formula; symmetry; method; remark; mixing energy relative to Fe₅Sb₄ and Fe₅As₄ in the Imm2 structure [meV atom⁻¹]
Fe₅Sb₃As; Imm2, #44; HSE06; doubtful: it includes the strain energy of another functional's geometry; 21.37